1. Sc2SbBi (space group P63/mmc), P substituting for Sb, 12.5% P: HSE03 density of states N(E) averaged over approximately EF ± 0.4 eV 0.171 states/eV per atom
2. TaW3S7Te (space group P3m1), neutral S vacancy (site 7 of 7), 36-atom cell: rVV10 density of states N(E) averaged over approximately EF ± 0.4 eV 0.182 states/eV per atom
3. CaZn4Si3 (space group No. 123): MVS density of states N(E) averaged over approximately EF ± 0.4 eV 0.140 states/eV per atom
4. NiTa2Se6, Br substituting for Se (site 2 of 3) in a sheet, 1 in 18: r2SCAN+SOC density of states N(E) averaged over approximately EF ± 0.4 eV 0.201 states/eV per atom
5. B1 indium arsenide, Si dopant on an In site, site fraction 1/16: PBEsol (remark: doubtful) density of states N(E) averaged over approximately EF ± 0.4 eV 0.510 states/eV per atom
6. Nb5Cu4Si4 (space group No. 87), Ag dopant on a Cu site, site fraction 1/12: HSE06 density of states N(E) averaged over approximately EF ± 0.4 eV 0.253 states/eV per atom
7. TaCr2 (space group Fd-3m), Pb substituting for Cr, 1 in 16: r²SCAN density of states N(E) averaged over approximately EF ± 0.4 eV 0.834 states/eV per atom
8. SrAuBi (space group No. 216): LDA density of states N(E) averaged over approximately EF ± 0.4 eV 0.168 states/eV per atom
9. ZrNi2Si2 (space group No. 139): N12 density of states N(E) averaged over approximately EF ± 0.4 eV 0.578 states/eV per atom
10. MgRuCoSi (space group No. 216), neutral Co-on-Ru antisite, 32-atom host supercell: WC density of states N(E) averaged over approximately EF ± 0.4 eV 0.621 states/eV per atom
11. YZnRhGe2 (space group No. 119): LDA density of states N(E) averaged over approximately EF ± 0.4 eV 0.437 states/eV per atom
12. NiCuSn4 (space group No. 123): WC density of states N(E) averaged over approximately EF ± 0.4 eV 0.414 states/eV per atom
13. BaAg3In4 (space group No. 123): HSE06 density of states N(E) averaged over approximately EF ± 0.4 eV 0.392 states/eV per atom
14. Ni3N (space group P6322), P substituting for N, 16.7% P: r²SCAN density of states N(E) averaged over approximately EF ± 0.4 eV 0.640 states/eV per atom
15. Pt2NiCu2Al7 (space group No. 8): r²SCAN density of states N(E) averaged over approximately EF ± 0.4 eV 0.397 states/eV per atom, Voigt–Reuss–Hill shear modulus 32.47 GPa, Hill Young's modulus EH 89.67 GPa, ν_VRH 0.381
16. MgNiSi (space group P4/nmm), Al substituting for Ni, 1 in 8: LDA density of states N(E) averaged over approximately EF ± 0.4 eV 0.458 states/eV per atom
17. Zr6InC (space group No. 148): HISS density of states N(E) averaged over approximately EF ± 0.4 eV 0.575 states/eV per atom
18. W2Mo2Ru10AgIr (space group Imm2): PBEsol density of states N(E) averaged over approximately EF ± 0.4 eV 0.750 states/eV per atom, Voigt–Reuss–Hill shear modulus 179.9 GPa, Hill Young's modulus EH 454.6 GPa, highest phonon frequency at q = 0 for the cell used in the calculation 255.9 1/cm, alloy formation enthalpy from the Amm2 parent compounds WMoRu5Ag and WMoRu5Ir -10.64 meV/atom, ν_VRH 0.263
19. Tl2Fe3S4 (space group Ibam), Zn substituting for Tl, 12.5% Zn: SCAN+rVV10 density of states N(E) averaged over approximately EF ± 0.4 eV 0.652 states/eV per atom
20. Fe7Co (space group No. 47), Au dopant on a Co site, site fraction 1/4: PBEsol density of states N(E) averaged over approximately EF ± 0.4 eV 0.904 states/eV per atom, spin polarisation of the electronic states near the Fermi level 13.86 %, net spin magnetization integrated over the cell 69.9 Bohr magnetons, largest local spin magnetic moment μ_spin 2.564 Bohr magnetons
21. Sr8Pd5Au (space group I-4), K substituting for Sr (next to 1 Au and 2 Pd), 1 in 16: PBEsol density of states N(E) averaged over approximately EF ± 0.4 eV 0.436 states/eV per atom
22. BaPt4Si4 (space group No. 87), La dopant on a Ba site, site fraction 1/4: OFR2 density of states N(E) averaged over approximately EF ± 0.4 eV 0.319 states/eV per atom
23. Mg9Zr3ZnCu23 (space group No. 157): PBEsol density of states N(E) averaged over approximately EF ± 0.4 eV 0.420 states/eV per atom
24. HfTa7C8 (space group No. 10), neutral Hf-on-Ta antisite (site 2 of 5), 32-atom host supercell: HSE06 density of states N(E) averaged over approximately EF ± 0.4 eV 0.250 states/eV per atom